DFT results

Formula; Space group; Functional; Result
ZnGeF4; C2/c; r2SCAN+rVV10; "mean Zn Bader volume 8.9 Å³; mean Ge Bader volume 17.3 Å³; mean F Bader volume 13.9 Å³"
Ga4Bi; Imma; r2SCAN; "colour parameter L* 94; a* value 0.00; b* (CIELAB color) -1; C*ab 1"
Hg3GeTe2F6; P-3m1; r2SCAN+rVV10; "Ge–F nearest-neighbor distance 1.81 Å; Hg–Te nearest-neighbor distance 2.65 Å"
PdMgSrGe2; I-4m2; r2SCAN; "ε2^inter(0.5 eV) 29; ε2^inter(0.75 eV) 31; ε2^inter(1 eV) 23; ε2^inter(1.25 eV) 15; ε2^inter(1.5 eV) 9.1; ε2^inter(2 eV) 13"
La2Ni4Ga3Al; P-4m2; r2SCAN; "real part of the dielectric function at 633 nm -6.9; imaginary part of the dielectric constant at a wavelength of 633 nm 16"
V5PtTe12; Cm; r2SCAN+rVV10; magnetization M 0.42 μB/atom
Pd3SrSi2; P6/mmm; HSE06; calculated VBM–CBM gap 0.00 eV
La3AlO; Pm-3m; r2SCAN+rVV10; "La 5d orbital occupancy per atom 2.0; La 5d-band center vs. EF (occupied states) -1.80 eV; La 4f orbital occupancy per atom 0.2; La 4f-band center vs. EF (occupied states) -2.31 eV; Al 3p orbital occupancy per atom 2.1; Al 3p-band center vs. EF (occupied states) -1.39 eV"
BaAlSbSe4; P21/m; r2SCAN+rVV10; "G 11.7 GPa; Young's modulus (Y) 29.8 GPa; Poisson's coefficient ν 0.28; ρ 4.84 g cm⁻³; bulk modulus −V(∂P/∂V) 19.8 GPa; universal elastic anisotropy (AU) 4.3"
In5AgPd2Ca2; P4/mbm; r2SCAN; "Ca 3d partial density of states at the Fermi level per eV per Ca atom 0.38; Pd 4d partial density of states at the Fermi level per eV per Pd atom 0.18; Ag 4d partial density of states at the Fermi level per eV per Ag atom 0.068; In 5s partial density of states at the Fermi level per eV per In atom 0.079; In 5p partial density of states at the Fermi level per eV per In atom 0.46"
MgRbCs2Cl5; Immm; HSE06; calculated VBM–CBM gap 5.81 eV
SnEu2; P63/mmc; r2SCAN; "spontaneous magnetization 1.69 T; spin polarization P at the Fermi energy 86 %"